formula & system & method & center–ligand internuclear distance R(La–Cl) [Å] & internuclear separation R(La–C) [Å] & smallest C–La–Cl bond angle [deg] & largest carbon–lanthanum–chlorine bond angle [deg] & bond angle ∠(Cl–La–Cl) [deg] \\
\hline
gaseous LaCl3(CO) & name: carbonyltrichlorolanthanum & ωB97X-D3(BJ) & 2.605 & 2.813 & 83 & 86 & 119 \\